Calculated properties

With rSCAN, we obtain for N incorporated on the C sublattice (N_C) in trigonal Si2CGe (P3m1) (dopant: N, 11.1%) a density of states within about 0.4 eV of the Fermi level of 0.184 states/eV per atom.
With LDA, we obtain for Sr2TiSnO6 (Fm-3m) a mean electronic relative permittivity of 4.884.
With HSE06@PBE, we obtain for rhombohedral PbSnSSe (R3m) a computed band gap of 0.18 eV.
Calculations on the (010) surface of FeNiB2 (Amm2) (8.4 Å film) with BLYP yield a computed band gap of 0.00 eV.